First-principles data

compound; symmetry; theory; bulk modulus [GPa]
tetragonal Sr2FeTiO6; I4/m, No. 87; r2SCAN; 164